At the r²SCAN level, yttrium silver germanide (YAgGe) (space group P-62m) (-2% uniaxial strain along [11-20]) shows an energy relative to the unstrained structure of 3.566 meV/atom and an applied uniaxial stress (σ > 0 for tension) of -2.705 GPa. According to MACE-MPA-0 (machine-learned potential), lanthanum copper aluminum oxide (La4CuAlO8) (space group C2/m) (+2.4% biaxial strain in the (010) plane) has an energy relative to the unstrained structure of 10.58 meV/atom and a mean in-plane stress (negative in compression) of 5.002 GPa. At the EAM (force field) level, CoFe3 intermetallic (space group P4/mmm) (+1.5% biaxial strain in the (001) plane) shows an energy relative to the unstrained structure of 2.721 meV/atom and a mean in-plane stress (negative in compression) of 2.569 GPa. According to PET-OMAD-S (machine-learned potential), ordered SnS1.25Se0.75 (space group Cm) (-4.5% biaxial strain in the (100) plane) has an energy relative to the unstrained structure of 24.41 meV/atom and a mean in-plane stress (negative in compression) of -3.986 GPa. According to PBE, ordered Mg0.25Zn0.75O (space group P3m1) (+2.4% biaxial strain in the (0001) plane) has an energy relative to the unstrained structure of 8.554 meV/atom and a mean in-plane stress (negative in compression) of 4.550 GPa. According to PBEsol, a free-standing 2D crystal of Cl1 Sc1 Te1 (+3.6% uniaxial strain in its plane, at right angles to a shortest lattice vector) has an energy relative to the unstrained structure of 0.711 meV/atom and a 2D uniaxial stress σ (positive in tension) of 0.178 N/m. According to MACE-MPA-0 (machine-learned potential), CoAu2Ag (space group Pmm2) (+1.5% biaxial strain in the (001) plane, other dimensions held) has an energy relative to the unstrained structure of 6.479 meV/atom and a mean in-plane stress (negative in compression) of 3.981 GPa. According to SevenNet-0 (machine-learned potential), lead cadmium sulfide (Pb3CdS4) (space group R-3m) (+1% biaxial strain in the (0001) plane) has an energy relative to the unstrained structure of 1.115 meV/atom and a mean in-plane stress (negative in compression) of 0.701 GPa. According to PET-OMat-S (machine-learned potential), MnNiTi2O6 (space group R3) (+1.12% shear strain between [11-20] and [0001]) has an energy relative to the unstrained structure of 0.282 meV/atom and a shear stress of 0.731 GPa. According to PET-OMat-S (machine-learned potential), FePtNi3 intermetallic (space group I4mm) (+2% biaxial strain in the (001) plane, other dimensions held) has an energy relative to the unstrained structure of 12.20 meV/atom and a mean in-plane stress (negative in compression) of 7.764 GPa. According to LDA, Hf2 O8 Si1 Ti1 (space group I-4m2) (-1% biaxial strain in the (001) plane) has an energy relative to the unstrained structure of 3.154 meV/atom and a mean in-plane stress (negative in compression) of -4.309 GPa. At the rev-vdW-DF2 level, S1 Se2 Te1 W2 (space group Cm) (+3.6% shear strain between [001] and [010]) shows an energy relative to the unstrained structure of 6.280 meV/atom and a shear stress of 2.619 GPa. According to PBE, FeCu3 intermetallic (space group P4/mmm) (+2.4% biaxial strain in the (001) plane) (remark: doubtful: it includes the strain energy of another functional's geometry) has an energy relative to the unstrained structure of -2.261 meV/atom. At the SevenNet-l3i5+D3(BJ) (machine-learned potential) level, Li2TaNbO6 (space group C2) (+1.2% uniaxial strain along [010]) shows an energy relative to the unstrained structure of 0.826 meV/atom and an applied uniaxial stress (σ > 0 for tension) of 1.858 GPa. At the PBEsol level, AlPO4 (space group I-4) (+2.4% uniaxial strain along [110]) shows an energy relative to the unstrained structure of 0.567 meV/atom and an applied uniaxial stress (σ > 0 for tension) of 0.875 GPa. At the PBEsol level, ordered Ta0.5Nb0.5P (space group Pc) (+0.75% biaxial strain in the (001) plane) shows an energy relative to the unstrained structure of 2.178 meV/atom and a mean in-plane stress (negative in compression) of 3.132 GPa. At the PET-MAD-S 1.6 (machine-learned potential) level, Al1 Ga3 N3 P1 (space group P3m1) (+0.75% biaxial strain in the (0001) plane) shows an energy relative to the unstrained structure of 1.245 meV/atom and a mean in-plane stress (negative in compression) of 2.000 GPa. At the PET-OMAD-S (machine-learned potential) level, RuCuAl4 intermetallic (space group P4/mmm) (+1.5% biaxial strain in the (110) plane) shows an energy relative to the unstrained structure of 4.560 meV/atom and a mean in-plane stress (negative in compression) of 2.882 GPa. At the PET-OMat-S (machine-learned potential) level, Zr2Pd5Zn5 intermetallic (space group Cm) (-0.8% biaxial strain in the (001) plane) shows an energy relative to the unstrained structure of 1.263 meV/atom and a mean in-plane stress (negative in compression) of -1.567 GPa. At the PET-OMat-S (machine-learned potential) level, zirconium titanium nitride (ZrTi2N3) (space group Immm) (-0.5% biaxial strain in the (010) plane) shows an energy relative to the unstrained structure of 0.787 meV/atom and a mean in-plane stress (negative in compression) of -2.458 GPa. According to PET-OMat-S (machine-learned potential), FeCr2O4 (space group Fd-3m) (+1% uniaxial strain along [110]) has an energy relative to the unstrained structure of 0.685 meV/atom and an applied uniaxial stress (σ > 0 for tension) of 1.949 GPa. At the PBEsol level, scandium indium aluminum nitride (Sc2InAlN4) (space group I-4m2) (+0.8% biaxial strain in the (100) plane) shows an energy relative to the unstrained structure of 1.594 meV/atom and a mean in-plane stress (negative in compression) of 3.039 GPa. At the EAM (force field) level, Fe7Ni intermetallic (space group C2/m) (+1.6% uniaxial strain along [100]) shows an energy relative to the unstrained structure of 2.941 meV/atom and an applied uniaxial stress (σ > 0 for tension) of 4.920 GPa. According to LDA, Ag6InSn intermetallic (space group P4/mmm) (+3% biaxial strain in the (001) plane, other dimensions held) (remark: doubtful) has an energy relative to the unstrained structure of 21.05 meV/atom. According to PBE, lead tin titanium oxide (Pb2SnTiO6) (space group Pmm2) (+4.5% shear strain between [100] and [001]) has an energy relative to the unstrained structure of 2.259 meV/atom and a shear stress of 1.151 GPa. According to PET-OMat-S (machine-learned potential), titanium molybdenum aluminum carbide (Ti2MoAlC2) (space group P63mc) (-3% biaxial strain in the (11-20) plane) has an energy relative to the unstrained structure of 29.13 meV/atom and a mean in-plane stress (negative in compression) of -12.94 GPa. According to r²SCAN, Ga2In2AsSb3 (space group Pm) (-2% biaxial strain in the (100) plane) has an energy relative to the unstrained structure of 8.993 meV/atom and a mean in-plane stress (negative in compression) of -2.410 GPa. According to PET-OMat-S (machine-learned potential), CsGa7 intermetallic (space group R-3m) (-1% uniaxial strain along [0001]) has an energy relative to the unstrained structure of 0.526 meV/atom and an applied uniaxial stress (σ > 0 for tension) of -0.717 GPa. At the PBEsol level, a free-standing 2D crystal of Bi2Se3 (bismuth selenide) (+0.8% biaxial strain in its plane) shows an energy relative to the unstrained structure of 0.483 meV/atom and an avg. in-plane σ2D (tension > 0) of 0.253 N/m. According to PBEsol, InOF (indium oxyfluoride) (space group Fddd) (+6.75% shear strain between [100] and [010]) has an energy relative to the unstrained structure of 12.93 meV/atom and a shear stress of 4.864 GPa. According to PBEsol, trigonal potassium hexafluorogermanate (-1.5% uniaxial strain along [0001]) has an energy relative to the unstrained structure of 0.766 meV/atom and an applied uniaxial stress (σ > 0 for tension) of -0.677 GPa. At the MACE-MPA-0+D3(BJ) (machine-learned potential) level, a free-standing 2D crystal of Bi3 Sb1 Se6 (+2% uniaxial strain in its plane, at right angles to a shortest lattice vector) shows an energy relative to the unstrained structure of 1.659 meV/atom and a 2D uniaxial stress σ (positive in tension) of 0.910 N/m.